Calculated properties

| Compound | Case | Method | Effective coordination number of cerium | Average bond distance of Ce to its bonded neighbors [Å] | Effective coordination number of zirconium | Average bond distance of Zr to its bonded neighbors [Å] | Effective coordination number of oxygen | Average bond distance of O to its bonded neighbors [Å] |
|---|---|---|---|---|---|---|---|---|
| antipolar orthorhombic (Pbca) ZrO2 with Ce on 12.5% of the cation sites | clamped to the polar phase's (001) plane at -2% biaxial strain, in its own lowest orientation, one quasi-random Zr28Ce4O64 cell | r²SCAN+rVV10 | 6.8 | 2.268 | 6.8 | 2.153 | 3.4 | 2.162 |